First-principles data

Compound  Symmetry  System  Method  Remark  Result
CoScP  No. 62  H_i^×, 24-site supercell, all Δμ = 0 relative to the elemental phases  r²SCAN  -  formation energy E_f 0.22 eV
Cu5IrZr6  No. 65  -  HSE06  doubtful: it includes the strain energy of another functional's geometry  E_form -0.26 eV per atom
Ti2ZrHfTe8  No. 12  -  r²SCAN+D3(BJ)  -  mixing energy relative to ZrTiTe4 and HfTiTe4 in the P2/m structure 0.122 meV atom⁻¹
Ni4Yb2AsP3  No. 38  -  GAM  -  E_form -0.64 eV per atom
BiZr  No. 129  -  HSE06  doubtful: it includes the strain energy of another functional's geometry  E_form -0.45 eV per atom
Zn3SbI3  No. 6  Zn_Sb^×, 28-atom supercell  HLE16  doubtful  total magnetization of the cell 0.988 Bohr magnetons
HgTeCl  No. 2  ultrathin sheet, 3-layer-thick film  rVV10  -  valence band maximum below the vacuum level 5.55 eV
ZrHf3Mg3  No. 176  V_Hf^×, 28-site supercell, all Δμ = 0 relative to the elemental phases  HSE06  doubtful: it includes the strain energy of another functional's geometry  formation energy E_f 1.97 eV
MgCaLi2Cl6  No. 146  Ag_Mg, substituted fraction x = 1/4  DSH  -  calculated largest energy gap near the Fermi level 5.126 eV; total magnetization of the cell 1 Bohr magnetons; largest local spin magnetic moment μ_spin 0.500 Bohr magnetons
InPd  No. 12  Pd_In^× (next to 5 In and 6 Pd), 30-atom supercell  r²SCAN+rVV10  -  near-Fermi-level density of states (DOS, window half-width ≈ 0.4 eV) 0.378 states/eV per atom
ScYAsTe  No. 160  (11-20) facet, film thickness 4.0 Å  HSE06  -  near-Fermi-level density of states (DOS, window half-width ≈ 0.2 eV) 0.524 states/eV per atom
BiSn2Ag  No. 11  -  WC  -  near-Fermi-level density of states (DOS, window half-width ≈ 0.2 eV) 0.460 states/eV per atom
GaAl3Cu8Nb4  No. 139  -  PET-OMAD-S (machine-learned potential)  -  bulk modulus K 141 GPa
AgCo2Ru  No. 156  (11-20) facet, film thickness 7.9 Å  r²SCAN  -  ⟨d_NN⟩ 2.456 Å; separation of the film's two opposite outermost atomic planes 7.212 Å; closest atom–atom distance 2.328 Å
CuAgScY  -  (110)-oriented slab, around 10 Å in thickness  LDA  -  near-Fermi-level density of states (DOS, window half-width ≈ 0.2 eV) 0.957 states/eV per atom
MoWZr2C4  No. 10  V_C^× (next to 1 Mo, 2 W and 3 Zr), 32-atom supercell  r²SCAN+SOC  -  near-Fermi-level density of states (DOS, window half-width ≈ 0.4 eV) 0.309 states/eV per atom